* otherwise clean (110)-oriented GaP surface, reaction C2H5* → H* + C2H4(g) (β-hydride elimination; the group's β H atom goes to a surface P atom that is bonded to its site) at two bonded surface atoms (Ga-C2H5 and bare P), 1.25 nm² cell: r²SCAN+rVV10 TS distance between the H and P atoms that become bonded 1.55 Å, TS bond length of the C–H bond that is cleaved 1.67 Å, TS bond length of the shorter of the two Ga–C bonds that are cleaved 2.05 Å, TS bond length of the longer of the two Ga–C bonds that are cleaved 2.85 Å, lower bound on the imaginary mode frequency at the first-order saddle point 858 cm^-1